Within SevenNet-l3i5 (machine-learned potential), an As_Si center (site 3 of 3) in PtIr3Y2Si4 (space group No. 21) (1 in every 12 substituted) is found to have a substitutional energy of 0.74 eV.
A Si_As center in Al2InP2As (space group No. 186) (1 in every 8 substituted) was studied in LDA (remark: doubtful: it includes the strain energy of another functional's geometry), where its substitutional energy equals 1.31 eV.
A Pb_In center (site 2 of 2) in GaIn2P3 (space group No. 146) (1 in every 16 substituted) was studied in r2SCAN, where its substitutional energy equals 1.84 eV.
Within r2SCAN+D3(BJ)-ATM, Mg substituting for Sc (next to 6 Cl) in Sc7BCl12 (space group R-3) (1 in 14) is found to have a substitutional energy of 0.17 eV.